Calculated properties

r2SCAN+U+rVV10 shifted to the HSE06 gap gives Mn$_2$IBr$_3$ (P$\bar{3}$m1, #164) a n$_o$(589 nm) of 2.08 and a refractive index at 589 nm for light polarized along c of 2.04. r2SCAN+rVV10 shifted to the HSE06 gap gives Ca$_3$GaAs$_3$ (Cmce, #64) a refractive index at 589 nm for light polarized along a of 3.83, a refractive index at 589 nm for light polarized along b of 3.55 and a refractive index at 589 nm for light polarized along c of 3.69. r2SCAN+rVV10 shifted to the HSE06 gap predicts that Ca$_2$AgScTe$_4$ (P2/m, #10) has a refractive index at 589 nm in a direction 42° from the a axis of 3.46, a refractive index at 589 nm for light polarized along b of 3.60 and a 589 nm refractive index for polarization 23° off the c-axis of 4.55. r2SCAN shifted to the HSE06 gap + spin-orbit coupling predicts that Pb$_5$SnBr$_{12}$ (C2/m, #12) has an index of refraction at 589 nm for light polarized perpendicular to the ab-plane of 2.34, a refractive index at 589 nm for light polarized along a of 2.46 and a refractive index at 589 nm for light polarized along b of 2.46.